TiAgAl [P6$_{3}$/mmc], constrained to the TiPdAl lattice; HISS; lowest optical phonon at the zone centre (negative if imaginary): 78.39 cm⁻¹
CdGaSbTe [R3m], biaxially strained by +2.25% in the (0001) plane, cell otherwise fixed; DFT-r2SCAN; lowest optical phonon at the zone centre (negative if imaginary): 37.71 cm⁻¹